## TaPd12 (321) surface in Im-3, no. 204
DFT-r2SCAN results
WF: 4.66 eV

## Mn2Ni4InGa (112) surface in P4/mmm, no. 123
DFT-r2SCAN results
WF: 4.62 eV

## La2Sn3Bi5 (010) surface in Cmmm, no. 65
DFT-r2SCAN results
WF: 4.13 eV

## TaNi4PtTe2 in I4/mmm, (001) surface, no spin
DFT-r2SCAN results
WF: 4.29 eV

## Ce2Ta2C3 (31-1) surface in C2/m, no. 12
DFT-PBEsol results
WF: 2.97 eV

## ScTi2Tc4 in R-3m, (10-14) surface
DFT-r2SCAN results
WF: 4.07 eV

## La2Ru in I4/mmm, (118) surface
r2SCAN+rVV10 results
WF: 2.57 eV

## TiPdAg2 in P2/m, (001) surface
DFT-r2SCAN results
WF: 4.37 eV